First-principles data

rev-vdW-DF2 gives the reaction CH2CH* → CH2* + CH* on Hf/N-terminated HfN(100) a breaking C–C bond length in the transition state of 2.57 angstrom, a magnitude of the TS imaginary frequency with the slab atoms held fixed of 276 cm-1, a net Bader charge of the adsorbate at the transition state of -1.61 e and a ZPE correction to the forward barrier of -0.14 eV.
rev-vdW-DF2 gives the reaction CCHCHCHCHC* → 2 CHCHC* on Si-terminated Mo5Si3(110) a breaking C–C bond length in the transition state of 2.24 angstrom, a magnitude of the TS imaginary frequency with the slab atoms held fixed of 413 cm-1, a net Bader charge of the adsorbate at the transition state of -3.32 e and a ZPE correction to the forward barrier of -0.13 eV.
rev-vdW-DF2 gives CHCCHC* → 2 CHC* on Ir(100) a breaking C–C bond length in the transition state of 1.84 angstrom, a magnitude of the TS imaginary frequency with the slab atoms held fixed of 372 cm-1, a net Bader charge of the adsorbate at the transition state of -0.74 e and a ZPE correction to the forward barrier of -0.09 eV.